Calculated properties

hexagonal perovskite Ta4Ba5O15
functional: a search for hops corrected in HSE06 (with a learned potential, which alone relaxed some or all structures)
HSE06 diffusion barrier for interstitial copper along the most favourable path: 1.391 eV

GeSi2O6 (C2/c)
functional: HSE06 (on a learned potential's structures, which DFT didn't relax again where its forces were small, with any size correction from that potential's own relaxations, and in HSE06's lattice)
HSE06 diffusion barrier for interstitial copper along the most favourable path: 0.401 eV